DFT results

Crystal	Case	Method	Result
gaseous Hguan	name: N,N'-diisopropyl-N'',N''-dimethylguanidine	ωB97X-D3(BJ)	Hirshfeld charge on the C atom that bears no H 0.14 e; Hirshfeld charge on the NH group -0.04 e
gaseous PGMEA	name: 1-methoxy-2-propyl acetate	ωB97X-D3(BJ)	Hirshfeld charge on the C atom that bears no H 0.20 e
gaseous C2H	name: ethynyl radical	ωB97X-D3(BJ)	Hirshfeld charge on the C atom that bears no H -0.01 e; Hirshfeld charge on the CH group 0.01 e; Hirshfeld spin population on the C atom that bears no H 1.03; Hirshfeld spin population on the CH group -0.03